Computed values

Compound; Case; Method; Remark; Thermodynamic charge transition level ε(-2/-3) referenced to the Si₀.₅Ge₀.₅ valence band maximum [eV]
Ge vacancy near the SiO₂/Si₀.₅Ge₀.₅(001) interface (Si₀.₅Ge₀.₅ strained to Si); 6.2 Å from interface 2 on the Si₀.₅Ge₀.₅ side, at a site with 2 Ge and 2 Si nearest neighbours; TASK; "one site in one model; one charge is only metastable; a nearby site is lower; a lower state of another sort isn't counted; not converged with the cell's size; the same calculation in HSE06 missed its lab check"; 1.32